Simulation summary

InGaZnO4 (P2/m), Mn on Ga's site, Ga and Zn ordered in rows, charge +2, spin 1, about Cs symmetry, nucleus: Mn with 5 O at 1.67 to 2.09 Å, part of the defect and with the most spin by PBEsol on HSE06 geometries (remark: not checked against measurements) => quadrupole coupling eQVzz/h of ⁵⁵Mn -45.6 MHz
monoclinic HfO2 (P21/c), Mn on Hf's site, charge +2, spin 5/2, about C1 symmetry, nucleus: Mn with 6 O at 1.83 to 2.05 Å, part of the defect and with the most spin by r2SCAN on HSE06 geometries (remark: not checked against measurements) => quadrupole coupling eQVzz/h of ⁵⁵Mn 26.1 MHz